Q: What does r2SCAN + spin-orbit coupling give for NiRh$_{3}$Ga (Cmcm)?
A: The magnetic anisotropy field H$_{K}$ is 3.1 T and the magnetic hardness parameter √(K/(μ₀M_s²)) is 2.58.